Computed values

With HSE06, we obtain for a neutral W monovacancy (V_{W}) (site 1 of 2) in W2Ru5Co (space group Amm2) (32-atom host supercell) a mean density of states in a window of roughly ±0.4 eV centred on E_F of 0.574 states/eV per atom. With PBEsol, we obtain for Pd on the Au site (Pd_{Au}) in Au3Cu2Zn3 (space group P-62m) (sublattice concentration 1/9) a mean density of states in a window of roughly ±0.4 eV centred on E_F of 0.311 states/eV per atom. With HSE06, we obtain for a substitutional Mg impurity (Mg_{Sb}) in A7 Sb (sublattice concentration 1/32) a mean density of states in a window of roughly ±0.4 eV centred on E_F of 0.164 states/eV per atom. With LDA, we obtain for Ca4Mg3 (space group R-3) a mean density of states in a window of roughly ±0.4 eV centred on E_F of 0.869 states/eV per atom. With r²SCAN, we obtain for Ag on the Mg site (Ag_{Mg}) in MgSc2Au (space group P4/mmm) (sublattice concentration 1/8) a mean density of states in a window of roughly ±0.4 eV centred on E_F of 0.609 states/eV per atom. Calculations on HfIrGa5 (space group P4/mmm) with LDA yield a mean density of states in a window of roughly ±0.4 eV centred on E_F of 0.365 states/eV per atom. With r2SCAN+SOC, we obtain for a neutral Sc monovacancy (V_{Sc}) in Sc2HfS4 (space group Cmmm) (28-atom host supercell) a mean density of states in a window of roughly ±0.4 eV centred on E_F of 0.340 states/eV per atom. Calculations on S on the O site (S_{O}) in pyrite-type RuO2 (sublattice concentration 1/32) with PBEsol yield a mean density of states in a window of roughly ±0.4 eV centred on E_F of 0.545 states/eV per atom. Calculations on Zr3Ni2PdAl3 (space group P-62m) with WC yield a mean density of states in a window of roughly ±0.4 eV centred on E_F of 0.567 states/eV per atom. Calculations on CaCr2B6 (space group Immm) with HSE06 yield a mean density of states in a window of roughly ±0.4 eV centred on E_F of 0.310 states/eV per atom. With PBEsol, we obtain for a neutral La monovacancy (V_{La}) in La3AlO (space group Pm-3m) (40-atom host supercell) a mean density of states in a window of roughly ±0.4 eV centred on E_F of 0.690 states/eV per atom. Calculations on Cu on the Ni site (Cu_{Ni}) (site 2 of 4) in Pt3PdNi4 (space group P4mm) (doped with 12.5% copper) with PBEsol yield a mean density of states in a window of roughly ±0.4 eV centred on E_F of 1.412 states/eV per atom, an electron spin polarization in an energy window around E_F of -37.11 %, a total spin magnetic moment of the cell of 7.16 μ_B and a highest spin magnetic moment among all atomic sites of 0.803 μ_B.